| formula | space group | theory | result |
|---|---|---|---|
| rhombohedral F6PdSe | R-3 | r²SCAN | density of states effective mass for electrons 11 m_0; CB effective density of states at 300 K 8.8e+20 cm^-3; gap to the next-higher conduction band in the same spin channel 0.02 eV; hole eff. mass 1.7 m_0; hole DOS mass m_dh 1.9 m_0; VB effective density of states at 300 K 6.7e+19 cm^-3 |
| orthorhombic LiMnO4V | Cmcm | r2SCAN+U | density of states effective mass for electrons 7.6 m_0; CB effective density of states at 300 K 5.2e+20 cm^-3; gap to the next-higher conduction band in the same spin channel 0.00 eV; hole eff. mass 7.0 m_0; hole DOS mass m_dh 7.9 m_0; VB effective density of states at 300 K 5.6e+20 cm^-3 |
| monoclinic La2LiO6W | P2_1/c | r2SCAN+U | density of states effective mass for electrons 4.9 m_0; CB effective density of states at 300 K 2.7e+20 cm^-3; gap to the next-higher conduction band in the same spin channel 0.11 eV; hole eff. mass 15 m_0; hole DOS mass m_dh 14 m_0; VB effective density of states at 300 K 1.3e+21 cm^-3 |
| trigonal GeInTe3 | P-31m | r2SCAN+rVV10 | density of states effective mass for electrons 0.49 m_0; CB effective density of states at 300 K 8.5e+18 cm^-3; E_CB2 − E_CB1 0.06 eV; hole eff. mass 0.50 m_0; hole DOS mass m_dh 2.2 m_0; VB effective density of states at 300 K 8.1e+19 cm^-3 |
| tetragonal CaMn2P2 | I4/mmm | r²SCAN | density of states effective mass for electrons 1.7 m_0; CB effective density of states at 300 K 5.4e+19 cm^-3; gap to the next-higher conduction band in the same spin channel 0.43 eV; hole eff. mass 1.1 m_0; hole DOS mass m_dh 2.4 m_0; VB effective density of states at 300 K 9.4e+19 cm^-3 |
| C8H20Cl2CoN4O4 | P-1 | r2SCAN+rVV10 | density of states effective mass for electrons 10 m_0; CB effective density of states at 300 K 8.1e+20 cm^-3; gap to the next-higher conduction band in the same spin channel 1.39 eV; energy separation to the opposite-spin conduction band minimum 1.90 eV; hole DOS mass m_dh 14 m_0; VB effective density of states at 300 K 1.4e+21 cm^-3 |
| orthorhombic Ag3Cl8W | C222 | r2SCAN+U+rVV10 | density of states effective mass for electrons 1.8 m_0; CB effective density of states at 300 K 6e+19 cm^-3; gap to the next-higher conduction band in the same spin channel 0.20 eV; energy separation to the opposite-spin conduction band minimum 0.66 eV; hole eff. mass 2.2 m_0; hole DOS mass m_dh 3.6 m_0 |
| tetragonal Cl2Cs2K2O | I4/mmm | r2SCAN+rVV10 | density of states effective mass for electrons 0.45 m_0; CB effective density of states at 300 K 7.7e+18 cm^-3; E_CB2 − E_CB1 0.56 eV; hole eff. mass 1.9 m_0; hole DOS mass m_dh 6.0 m_0; VB effective density of states at 300 K 3.7e+20 cm^-3 |
| CaAgScCl6 | P-31c | r2SCAN+rVV10 | density of states effective mass for electrons 3.3 m_0; CB effective density of states at 300 K 1.5e+20 cm^-3; E_CB2 − E_CB1 0.02 eV; hole eff. mass 1.8 m_0; hole DOS mass m_dh 4.9 m_0; VB effective density of states at 300 K 2.7e+20 cm^-3 |
| RbTlSiS3 | C2/m | r2SCAN+rVV10 | density of states effective mass for electrons 1.5 m_0; CB effective density of states at 300 K 4.8e+19 cm^-3; E_CB2 − E_CB1 1.00 eV; hole eff. mass 1.1 m_0; hole DOS mass m_dh 2.2 m_0; VB effective density of states at 300 K 8.2e+19 cm^-3 |
| tetragonal Bi4LiNb3Rh4 | I-42m | r²SCAN | density of states effective mass for electrons 0.57 m_0; CB effective density of states at 300 K 1.1e+19 cm^-3; E_CB2 − E_CB1 0.01 eV; hole eff. mass 0.79 m_0; hole DOS mass m_dh 2.2 m_0; VB effective density of states at 300 K 8.4e+19 cm^-3 |
| orthorhombic PbS2 | Pnnm | r2SCAN+rVV10 | density of states effective mass for electrons 1.0 m_0; CB effective density of states at 300 K 2.5e+19 cm^-3; E_CB2 − E_CB1 0.00 eV; hole eff. mass 0.53 m_0; hole DOS mass m_dh 0.92 m_0; VB effective density of states at 300 K 2.2e+19 cm^-3 |
| monoclinic CrCsF6K2 | P2_1/c | r2SCAN+U | density of states effective mass for electrons 13 m_0; CB effective density of states at 300 K 1.1e+21 cm^-3; gap to the next-higher conduction band in the same spin channel 0.00 eV; energy separation to the opposite-spin conduction band minimum 0.70 eV; hole DOS mass m_dh 28 m_0; VB effective density of states at 300 K 3.7e+21 cm^-3 |
| monoclinic Bi2CoGaO6 | Cm | r2SCAN+U | density of states effective mass for electrons 1.2 m_0; CB effective density of states at 300 K 3.3e+19 cm^-3; gap to the next-higher conduction band in the same spin channel 0.11 eV; hole eff. mass 1.2 m_0; hole DOS mass m_dh 1.4 m_0; VB effective density of states at 300 K 4.2e+19 cm^-3 |
| monoclinic IrNd3O7 | Pm | r²SCAN | density of states effective mass for electrons 8.0 m_0; CB effective density of states at 300 K 5.7e+20 cm^-3; gap to the next-higher conduction band in the same spin channel 0.17 eV; hole eff. mass 3.4 m_0; hole DOS mass m_dh 4.1 m_0; VB effective density of states at 300 K 2.1e+20 cm^-3 |
| monoclinic Ag2GeO6Sc2 | C2/m | r²SCAN | density of states effective mass for electrons 0.67 m_0; CB effective density of states at 300 K 1.4e+19 cm^-3; E_CB2 − E_CB1 1.36 eV; hole eff. mass 1.6 m_0; hole DOS mass m_dh 1.6 m_0; VB effective density of states at 300 K 5e+19 cm^-3 |
| MnSeO3 | P21/c | r2SCAN+U | density of states effective mass for electrons 5.4 m_0; CB effective density of states at 300 K 3.1e+20 cm^-3; gap to the next-higher conduction band in the same spin channel 0.00 eV; hole eff. mass 6.9 m_0; hole DOS mass m_dh 8.2 m_0; VB effective density of states at 300 K 5.9e+20 cm^-3 |
| rhombohedral LiSe2Y | R-3m | r²SCAN | density of states effective mass for electrons 1.2 m_0; CB effective density of states at 300 K 3.3e+19 cm^-3; E_CB2 − E_CB1 2.49 eV; hole eff. mass 0.78 m_0; hole DOS mass m_dh 2.1 m_0; VB effective density of states at 300 K 7.5e+19 cm^-3 |
| tetragonal OsPdSb2Ti2 | I-42d | r²SCAN | density of states effective mass for electrons 2.4 m_0; CB effective density of states at 300 K 9.1e+19 cm^-3; E_CB2 − E_CB1 0.00 eV; hole eff. mass 0.98 m_0; hole DOS mass m_dh 3.1 m_0; VB effective density of states at 300 K 1.4e+20 cm^-3 |
| triclinic AgBaF6 | P-1 | r²SCAN | density of states effective mass for electrons 9.7 m_0; CB effective density of states at 300 K 7.6e+20 cm^-3; gap to the next-higher conduction band in the same spin channel 0.29 eV; hole eff. mass 25 m_0; hole DOS mass m_dh 21 m_0; VB effective density of states at 300 K 2.4e+21 cm^-3 |
| orthorhombic CsCuSe4Sm2 | Cmcm | r2SCAN+rVV10 | density of states effective mass for electrons 0.77 m_0; CB effective density of states at 300 K 1.7e+19 cm^-3; E_CB2 − E_CB1 0.00 eV; hole eff. mass 1.1 m_0; hole DOS mass m_dh 1.2 m_0; VB effective density of states at 300 K 3.1e+19 cm^-3 |
| triclinic C12H13N7O3 | P-1 | r2SCAN+rVV10 | density of states effective mass for electrons 8.5 m_0; CB effective density of states at 300 K 6.2e+20 cm^-3; E_CB2 − E_CB1 0.01 eV; hole eff. mass 7.4 m_0; hole DOS mass m_dh 6.3 m_0; VB effective density of states at 300 K 3.9e+20 cm^-3 |
| orthorhombic Bi3Br2KO4 | Amm2 | r²SCAN | density of states effective mass for electrons 1.0 m_0; CB effective density of states at 300 K 2.5e+19 cm^-3; E_CB2 − E_CB1 0.84 eV; hole eff. mass 2.3 m_0; hole DOS mass m_dh 8.2 m_0; VB effective density of states at 300 K 5.9e+20 cm^-3 |
| MgSi(BO3)2 | R-3 | r²SCAN | density of states effective mass for electrons 1.4 m_0; CB effective density of states at 300 K 4.3e+19 cm^-3; E_CB2 − E_CB1 1.62 eV; hole eff. mass 2.1 m_0; hole DOS mass m_dh 5.5 m_0; VB effective density of states at 300 K 3.2e+20 cm^-3 |